DFT results

HSE06 hybrid DFT run on Fr3PoF8 in I-42m finished: magnitude of the largest Po magnetic moment within atomic spheres = 0.14 Bohr magnetons, magnitude of the largest F magnetic moment within atomic spheres = 0.10 Bohr magnetons
r2SCAN meta-GGA run on hexagonal YRu3Si2 in #191 finished: average QTAIM atomic volume of Y = 15.0 Å³, average QTAIM atomic volume of Ru = 18.9 Å³, average QTAIM atomic volume of Si = 12.0 Å³
r2SCAN meta-GGA run on hexagonal SrRh3Ga2 in #191 finished: closest Rh–Ga contact distance = 2.50 Å, closest Sr–Ga contact distance = 3.28 Å
r2SCAN+U+rVV10 run on monoclinic CsNaCoCl4 in #11 finished: ΔE to next VB (same spin) = 0.00 eV
r2SCAN+rVV10 run on VW2Se4S2 in P3m1 finished: μ_V = 1.01 Bohr magnetons
HSE06 hybrid DFT run on cubic TiIr2Be in #225 finished: calculated minimum vertical gap between the valence and conduction bands = 0.43 eV, calculated band gap in the presence of spin-orbit coupling = 0.26 eV, calculated lowest direct bandgap including spin-orbit interaction = 0.35 eV
r2SCAN meta-GGA run on Hf2ZrCo in P4/mmm finished: N(EF) with SOC = 0.80 per eV per atom, cohesion energy calculated with SO coupling = 5.74 eV atom⁻¹
r2SCAN meta-GGA run on orthorhombic ZrVFe in #38 finished: Zr 4d partial density of states at the Fermi level per eV per Zr atom = 0.60, V 3d partial density of states at the Fermi level per eV per V atom = 0.89, Fe 3d partial density of states at the Fermi level per eV per Fe atom = 0.49
r2SCAN+U run on LiFeMo2O8 in P-1 finished: C45 = -2.6 GPa, C46 = -3.9 GPa, C56 = 1.6 GPa
r2SCAN meta-GGA run on PrRe2 in P63/mmc finished: first-neighbor distance r(Re–Re) = 2.72 Å, closest Pr–Re contact distance = 3.20 Å
r2SCAN meta-GGA run on orthorhombic FeNi4Pt in #65 finished: spontaneous magnetization = 1.10 T, P(EF) = -53 %
r2SCAN meta-GGA run on tetragonal CaPd4Si4 in #137 finished: average QTAIM charge of Ca = 1.46 e, average QTAIM charge of Pd = -0.73 e, average QTAIM charge of Si = 0.36 e
r2SCAN+rVV10 shifted to the HSE06 gap run on orthorhombic Ca3PdSb2 in #62 finished: calculated E_onset − Eg = 0.23 eV, direct absorption onset at α = 10 μm⁻¹ = 1.57 eV, direct optical absorption coefficient α at λ = 589 nm = 24 per μm, ideal solar cell efficiency for a 0.5 μm thick absorber with direct absorption only = 16.6 %
r2SCAN+rVV10 run on triclinic chlorobenzoic acid in #2 finished: closest H–O contact distance = 1.02 Å, closest C–H contact distance = 1.08 Å, closest C–O contact distance = 1.24 Å, first-neighbor distance r(C–C) = 1.38 Å, closest C–Cl contact distance = 1.74 Å
r2SCAN meta-GGA run on RuIr in Pmmn finished: unscreened Drude plasma energy = 8.33 eV, lowest principal unscreened plasma frequency = 7.94 eV, αs (opaque sample) = 28 %, T_lum (film thickness 10 nm) = 7 %, spectral width of the indefinite-permittivity range = 0.00 eV, average imaginary part of the interband relative permittivity (800–2500 nm) = 47
r2SCAN meta-GGA run on monoclinic Hf3CoBi in #11 finished: N(EF) with SOC = 0.69 per eV per atom
r2SCAN shifted to the HSE06 gap run on monoclinic La2CuPtO6 in #12 finished: index of refraction at 589 nm approximately perpendicular to the bc-plane = 2.43, refractive index nb at 589 nm = 2.54, refractive index n for 589 nm light polarised at 9° to the c axis = 2.68
r2SCAN meta-GGA run on monoclinic La2RhGe2 in #12 (remark: metallic, and in good metals electrons carry most of the heat) finished: Pugh's ratio B/G = 2.90, longitudinal acoustic velocity = 3.95 km s⁻¹, S-wave velocity VS = 1.92 km s⁻¹, average sound velocity = 2.16 km s⁻¹, TD = 222 K, minimum lattice contribution to the thermal conductivity = 0.52 W m⁻¹ K⁻¹
r2SCAN meta-GGA run on Sr4Al6O12Se in I-43m finished: Se-site Vzz = 0.00 ×10²¹ V/m²
r2SCAN+U+rVV10 run on NaTl2VBr6 in R-3 finished: enthalpy of formation = -1.15 eV atom⁻¹
r2SCAN meta-GGA run on monoclinic Zn2Pd3O8 in #12 finished: C44 = 70.0 GPa, C55 = 57.5 GPa, C66 = 6.5 GPa, C15 = 21.2 GPa, C25 = -11.4 GPa, C35 = -10.9 GPa
r2SCAN meta-GGA run on monoclinic Pd2CuAu4 in #12 finished: shear modulus G = 35.5 GPa, E = 99.4 GPa, transverse contraction ratio = 0.40, ρ = 15.8 g/cm³, hydrostatic bulk modulus = 164 GPa, elastic anisotropy (universal index) = 1.3
r2SCAN meta-GGA run on tetragonal YPd2Ge2 in #129 finished: ε2^inter(0.5 eV) = 60, ε2^inter(0.75 eV) = 33, ε2^inter(1 eV) = 25, ε2^inter(1.25 eV) = 24, ε2^inter(1.5 eV) = 20, ε2^inter(2 eV) = 11
r2SCAN meta-GGA run on tetragonal LaMnRuC2 in #119 finished: ε2^inter(3 eV) = 12, ε2^inter(5 eV) = 9.2
r2SCAN meta-GGA run on orthorhombic Y2NiRuZn in #44 finished: magnitude of CQ(Zn) = 24.2 MHz, highest zero-field quadrupole resonance frequency of the Zn nuclei = 6.98 MHz
r2SCAN+rVV10 run on orthorhombic La4PtTe3 in #65 finished: N(EF) with SOC = 0.66 per eV per atom
HSE06 hybrid DFT run on triclinic Li2SeO3 in #2 finished: calculated minimum vertical gap between the valence and conduction bands = 6.02 eV, calculated band gap in the presence of spin-orbit coupling = 5.65 eV
r2SCAN+U run on orthorhombic Np3O7F in #65 finished: atomic volume = 15.3 Å3/atom
r2SCAN shifted to the HSE06 gap run on monoclinic Ag3OsCl2F6 in #12 finished: c-axis refractive index at 589 nm = 2.02, refractive index nb at 589 nm = 2.41, n(589 nm) for E ⊥ bc = 2.77
r2SCAN+rVV10 run on monoclinic Cs3ScNp2Te6 in #12 finished: size of the spin moment per neptunium atom with spin-orbit interaction included = 3.70 Bohr magnetons, net spin moment μS from a spin-orbit calculation = 7.75 μB per formula unit
r2SCAN meta-GGA run on monoclinic ScHf6N in #15 finished: closest Hf–N contact distance = 2.23 Å, closest Sc–Hf contact distance = 3.14 Å
r2SCAN+rVV10 run on monoclinic AcBi3S6 in #11 finished: enthalpy of formation = -0.99 eV atom⁻¹